* Cd4SeTeS2 (space group Amm2), +1.6% biaxial strain in the (100) plane: GLLB-SC theoretical Eg 0.8 eV